DFT results

Calculations on MoPt (space group No. 123) with DFT (r2SCAN) yield an elastic modulus c11 of 588 GPa, an elastic modulus c12 of 67.2 GPa, an elastic modulus c13 of 192 GPa, an elastic modulus c33 of 484 GPa, an elastic modulus c44 of 202 GPa and an elastic modulus c66 of 71.4 GPa.

Calculations on BaPd4B (space group Pnma) with DFT (r2SCAN) yield an elastic modulus c44 of 31.4 GPa, an elastic modulus c55 of 50.5 GPa and an elastic modulus c66 of 33.8 GPa.